Relaxed structures from a DFT study of the aqueous cleavage of the Zr-N bond of ZrF3-NHZr(OH)3 (a cluster model of the oxidised surface of a nitride of Zr) by H2O2 (keeping its O-O bond); 3 further explicit waters

They can include metastable forms and fragments. Learned potentials proposed many of the starting structures.

An intermediate (3 F, 12 H, 1 N, 8 O and 2 Zr atoms, singlet), relaxed in B3LYP-D4 in a continuum of water:
26
pbc="F F F"
O 0.422 -1.404 -1.533
Zr -0.005 0.819 -1.538
O 1.969 0.706 -0.423
O 0.041 2.749 -1.108
N -1.112 0.165 0.264
Zr -0.24 -0.99 2.16
F -1.711 -2.342 1.763
F 0.128 -1.839 3.939
F 0.234 0.879 2.808
O 1.727 -1.054 1.441
O 0.922 -2.163 0.875
O -1.392 0.788 -2.901
O 1.53 0.76 -3.241
O -2.32 -0.093 3.241
H 1.08 -1.735 -2.164
H 2.291 1.534 -0.032
H 2.427 0.431 -3.066
H -1.57 1.003 0.639
H 0.587 3.249 -0.485
H -2.949 -0.774 3.529
H -2.179 0.477 4.013
H -1.865 0.632 -3.725
H -1.881 -0.432 -0.061
H 1.267 0.406 -4.107
H 1.944 0.011 0.328
H 0.656 -1.787 -0.615

An intermediate (3 F, 12 H, 1 N, 8 O and 2 Zr atoms, singlet), relaxed in B3LYP-D4 in a continuum of water:
26
pbc="F F F"
O 1.833 -1.503 -0.953
Zr 1.166 0.415 -1.2
O 2.761 1.311 -0.417
O 0.152 2.517 -1.487
N -0.068 0.601 0.683
Zr -0.678 -1.198 1.975
F -1.805 -1.659 0.299
F -1.564 -2.691 2.98
F -0.359 -0.099 3.629
O 1.301 -1.746 2.178
O 0.815 -2.604 1.089
O -0.934 -0.367 -1.783
O 1.379 0.628 -3.175
O -2.673 -0.024 2.269
H 1.255 -2.207 0.237
H 2.971 2.213 -0.141
H 0.477 3.061 -2.223
H 0.451 1.236 1.299
H 0.036 3.121 -0.736
H -3.245 0.127 1.498
H -2.675 0.8 2.781
H -1.364 -0.926 -1.084
H -0.939 1.097 0.468
H 0.77 0.878 -3.883
H -1 -0.853 -2.62
H 1.938 -2.128 -1.685

An intermediate (3 F, 12 H, 1 N, 8 O and 2 Zr atoms, singlet), relaxed in B3LYP-D4 in a continuum of water:
26
pbc="F F F"
O -1.392 -1.392 0.954
Zr -1.023 -0.796 -0.991
O -1.046 -2.557 -1.95
O -2.828 -0.084 -1.313
N -0.092 1.217 -0.556
Zr 0.684 1.821 1.517
F -1.238 2.173 1.889
F 1.411 3.473 0.718
F 1.332 2.377 3.331
O 1.044 -1.043 2.992
O -0.009 -0.137 2.614
O -0.274 -0.13 -3.115
O 2.177 0.422 1.137
O 1.165 -1.28 -0.562
H -2.306 -1.482 1.262
H -0.415 -2.953 -2.567
H -3.52 0.567 -1.15
H 0.7 1.363 -1.192
H 1.764 -0.733 2.38
H -0.61 -0.699 1.961
H -0.318 0.797 -3.402
H -0.575 -0.661 -3.87
H 3.097 0.705 1.016
H 1.661 -0.686 0.084
H 1.399 -2.198 -0.355
H -0.79 1.916 -0.832

The products' complex (3 F, 12 H, 1 N, 8 O and 2 Zr atoms, singlet), relaxed in B3LYP-D4 in a continuum of water:
26
pbc="F F F"
O -1.595 0.846 0.106
Zr 0.18 1.135 -1.272
O -0.289 3.002 -1.607
O 1.377 1.362 0.391
N -1.529 0.525 -2.824
Zr 0.332 -1.674 2.975
F -0.606 -2.66 4.423
F 1.567 -3.241 2.707
F 0.555 -0.035 4.111
O -0.784 -2.112 1.277
O -1.307 -0.903 1.975
O 1.967 -0.682 1.8
O 1.532 0.757 -2.673
O 0.149 -1.096 -0.917
H -1.492 0.194 0.879
H -0.195 -1.535 -0.067
H 1.314 2.149 0.952
H -1.589 -0.488 -2.961
H -2.457 0.832 -2.52
H -1.986 1.658 0.465
H 1.745 0.157 1.248
H 2.493 -1.26 1.226
H -0.862 3.774 -1.675
H 1.935 -0.036 -3.051
H 0.919 -1.604 -1.215
H -1.374 0.936 -3.75
